amorphous InGaZnO4 with 6.9 OH per nm², band of the bend of OH bonded to Ga (the lower in wavenumber of 2 such; one mode per cell) at the reacting site after the step O-H* + AlMe3 → O-AlMe2* + CH4, 1.2 nm² cell / PBEsol (remark: such values missed their lab check in r2SCAN+rVV10; one small patch, and a learned potential made the glass; the product may have lower forms) / harmonic wavenumber: 848 cm-1
wurtzite GaN, Cd-Al pair (Cd(Ga)–Al(Ga)), charge 0, spin 1/2, about Cs symmetry, nucleus: Ga with 4 N at 1.94 to 1.95 Å, 1.95 Å from the atom with the most spin / HSE06 (remark: the isotropic part lacks core polarization) / principal ⁶⁹Ga hyperfine value (smallest in size): -83.0 MHz / principal ⁶⁹Ga hyperfine value (middle in size): -87.8 MHz / principal ⁶⁹Ga hyperfine value (largest in size): -89.1 MHz
Mo(C6H6) adsorbed on tetragonal MoSi2(110) with mixed Mo/Si termination / RPBE//rev-vdW-DF2 (remark: the same calculation in rev-vdW-DF2 missed its lab check) / formation energy (against Mo(s), CH4(g) and H2(g)): 7.32 eV
interstitial oxygen near the interface between amorphous Al2O3 and the underlying amorphous InGa3Zn2O8, 2.2 Å into the amorphous InGa3Zn2O8 from interface 1, bonded to 1 Al + 1 In + 1 Zn at charge +2, bonded to 2 Al + 1 Ga + 1 Zn at charge -2, Fermi level at the VBM of amorphous InGa3Zn2O8, against O2 molecules / HSE06 (remark: one site in one model; not converged with the cell's size; its depth differs with its charge; not checked against measurements) / formation energy (charge -1): 3.78 eV
TaN in P-6m2, Pt interstitial migration / PBEsol on r2SCAN geometries (remark: not checked against measurements) / energy of the true interstitial above the lowest form, where it takes a host atom's site: 1.13 eV
OH/4H-SiC(0001) (1 ML, Si on-top sites), band of the O-H stretch of weakly hydrogen-bonded OH bonded to Si (6 modes per cell) at the reacting site after the step O-H* + MoO2Cl2 → O-MoO2Cl* + HCl, 1.0 nm² per periodic cell / rev-vdW-DF2 (remark: an idealized termination; the product may have lower forms) / mean length of the stretching bonds: 0.980 Å
WSi2 in I4/mmm, Sb diffusion via vacancies, replacing silicon, with a silicon-site vacancy as its partner / r²SCAN (remark: not checked against measurements; may not be converged with the cell's size) / solute-vacancy binding energy (positive if they attract): 1.11 eV
sapphire (Al2O3), Zr-Cl pair (Zr(Al)–Cl(O)), charge 0, spin 1, about C1 symmetry, nucleus: Zr with 5 O at 2.11 to 2.31 Å and 1 Cl at 2.35 Å, part of the defect and with the most spin / HSE06 (remark: hardly checked against measurements for such a metal; the ground state is unsure; much of the isotropic part may be the PAW potential's error; the isotropic part is numerically unsure by about 3 MHz; the orbital term is left out, and may be large; the isotropic part lacks core polarization) / isotropic ⁹¹Zr hyperfine coupling a: 100 MHz
Nb4N3 in I4/mmm, F interstitial defect, preferred site, F from HF with H2 evolution / r2SCAN+rVV10 on rescaled r2SCAN geometries (remark: not checked against measurements; the lowest interstitial has a host atom off its site, which may take a high barrier to reach) / solution energy (without zero-point energy): 1.63 eV / solution energy (with zero-point energy from r2SCAN): 1.56 eV
β-PbF2(111), reaction Pb* + 2 F* + 2 Al(CH3)3(g) → Pb vacancy + Pb(CH3)2(g) + 2 AlF(CH3)2(g) at a top Pb atom (originally bonded to 7 F), 1.35 nm² cell / rev-vdW-DF2//r2SCAN+rVV10 (remark: r2SCAN+rVV10 missed its lab check on which materials etch; may include a rearrangement of the surface; the vacancy's form may be peculiar to r2SCAN+rVV10) / overall reaction energy per atom removed: 2.17 eV
hydroxylated β-Ga2O3(010), with 5.8 terminal OH and 5.8 bridging OH per nm², Al atom (in C2H6Al; bonded to 2 C, and to 3 O of the surface) of the adsorbed product of the step O-H* + AlMe3 → O-AlMe2* + CH4, coverage 0.73 per nm² / r2SCAN on r2SCAN+rVV10 geometries (remark: the product may have lower forms) / Bader charge of Al (ground state): 2.40 e / Bader charge of Al (with the core hole, counting its charge): 2.62 e / adsorbate's gain of Bader electrons with the core hole (which overstates the charge transfer): 0.30
indium zinc oxide (amorphous, 2 In per 1 Zn), Zn atom (bonded to 4 O; 2.95 Å from the defect) at interstitial H (charge +1; as a hydroxyl; nearest metals Zn at 2.4 Å, Zn at 2.5 Å, Zn at 2.5 Å, In at 2.8 Å and Zn at 2.9 Å) / r²SCAN (remark: such values missed their lab check; a learned potential made the glass) / quadrupole coupling C_Q of ⁶⁷Zn: 26.1 MHz / field-gradient asymmetry η: 0.29
Si0.5Ge0.5(100) surface with OH on the Si atom and H on the Ge atom of every dimer, on alternating sides of the dimer row, etch step (*GeH)(*Si)2Si(OH) + HF(g) → (*GeH)(*Si)2SiF + H2O(g) (HF replacing OH), attack on the 1.66 Å bond of Si, initial distances to O, Si, Si and Ge of 1.66, 2.35, 2.36 and 2.47 Å respectively, 1.22 nm² slab cell / HSE06-D3(BJ)//r2SCAN+rVV10 with a CCSD(T) cluster correction (remark: not checked against measurements; one random arrangement of the alloy) / adsorption energy before reaction (negative if bound): -0.60 eV / reaction energy (from the separated reactants to the separated products): -0.37 eV / reaction energy (from the separated reactants to the adsorbed products, before desorption): -0.79 eV / desorption energy of the gaseous product: 0.42 eV
amorphous In-Ga-Zn-O (In:Ga:Zn = 3:2:1), In atom (bonded to 6 O at 2.06 to 2.51 Å), defect-free quenched configuration #5 / HSE06 on r2SCAN geometries (remark: such values missed their lab check, which had only other elements; a learned potential made the glass) / quadrupole coupling C_Q of ¹¹⁵In: -232 MHz
Ge-O bond breaking by HF(aq) plus H3O⁺(aq) in GeO2 modeled as a Ge(OGeH3)(OH)2-OGeH3 cluster, associative mechanism, 3 additional explicit waters, preformed etchant complex at 1 mol/L / ωB97M-V/C-PCM//B3LYP-D4 (remark: this method missed its lab check) / Gibbs energy barrier at 25 °C (largest rise from the reactants or any minimum reached first): 38.6 kJ/mol / log10 of the Eyring rate per bond in s⁻¹ (25 °C, 1 mol/L of preassociated etchant): 6.0
initially bare Cu(110), then modified (added Br: 8.4 per nm²), recoil ejection of Br from the surface, kick along the outward normal to the Br atom, which has 5 Br-Cu bonds to the surface and lies 0.16 Å below the highest atom, 0.72 nm² cell at 0 K / RPBE on r2SCAN geometries (remark: the same calculation in r2SCAN missed its lab check on differences between elements' cohesive energies) / frozen-atom removal energy (to take neutral Br far away with every atom frozen): 1.98 eV
CF3CO(ads) → CCF3(ads) + O(ads) on the Rh(100) surface / rev-vdW-DF2 (remark: not checked against measurements) / reaction energy (each species adsorbed separately): -0.23 eV
bare monoclinic HfO2(-111), C atom (bonded to O and 2 C, and to O of the surface) of intact adsorbed acetone, coverage 0.76 per nm² / r2SCAN ΔSCF on r2SCAN+rVV10 geometries (remark: its lab check passed, but had no case like this; a bond of the surface opens) / core-level C 1s binding energy (from the vacuum level of the adsorbate-free surface, calibrated to one measured line): 292.71 eV
interfacial Si dangling bond with two Si and one O neighbours at SiO2 on Si0.75Ge0.25(001) coherently strained to Si, 0.7 Å into the Si0.75Ge0.25 from interface 2, total charge 0, reaction: Si-F → bare Si + F in a nearby bond / HSE06 (remark: one path at one site in one model; not checked against measurements) / reaction energy (final less initial state): 2.09 eV
adsorbate-free Pt(111), surface Pt atom (bonded to 9 Pt, and to Cl of the adsorbate; level with the adsorbate-free surface's top heavy atom; one of 4 alike) beside the adsorbed product of the step BCl3 → BCl2* + Cl*, adsorbed at an areal density of 0.94/nm² / r2SCAN+rVV10 (remark: the program warned about the relaxation's electronic state; the product may have lower forms) / shortest bond length Pt-Pt: 2.67 Å / longest bond length Pt-Pt: 3.02 Å / bond length Pt-Cl (to the adsorbate): 2.47 Å
monoclinic (P21/c) ZrO2 with La on 6.25% of cation sites and Cl on 3.12% of anion sites, unstressed, disorder represented by a single Zr30La2O62Cl2 quasirandom cell / r²SCAN (remark: not checked against measurements) / mean optical permittivity: 4.91
β-Si3N4 in P63/m, Hf on Si's site next to Hf on Si's site, charge -1, spin 1/2, about C1 symmetry / DD-PBE0 on HSE06 geometries / net spin on all the Hf atoms: 0.57 electrons / net spin on all the N atoms: 0.29 electrons / net spin on all the Si atoms: 0.14 electrons
indium gallium oxide (amorphous, 2 In per 1 Ga), In atom (bonded to 6 O; 3.88 Å from the defect) at an O vacancy (charge 0; the missing O was bonded to 1 In and 2 Ga; nearest metals Ga at 1.5 Å, In at 2.1 Å, Ga at 2.1 Å, In at 3.0 Å and In at 3.5 Å) / r²SCAN (remark: such values missed their lab check, which had only other elements; a learned potential made the glass) / quadrupole coupling C_Q of ¹¹⁵In: -85 MHz / field-gradient asymmetry η: 0.82
O-deficient, Nd-doped monoclinic ZrO2 (P21/c), 6.25% of cation sites holding Nd and 1.56% of O sites empty for charge neutrality, in-plane lattice fixed to the polar phase's (111) plane at +2% biaxial strain, most stable orientation of this phase, one Zr30Nd2O63 special quasirandom structure / PBEsol (remark: not checked against measurements) / energy relative to the polar Pca21 film: -9.1 meV per formula unit